Simulation summary

RPBE + harmonic transition-state theory on rescaled r2SCAN geometries and vibrations gives F diffusing interstitially in tantalum hemicarbide [P-3m1, no. 164] (in the fastest direction, within the (001) plane, under 1 bar of F2, as if the solution stayed dilute and no compound formed) (remark: not checked against measurements; one saddle of the network is mostly a move of host atoms, with an assumed prefactor; beyond the dilute limit, so only a formal value) a log₁₀ of the permeability Φ (atoms m⁻¹ s⁻¹) at 100 °C of -0.4.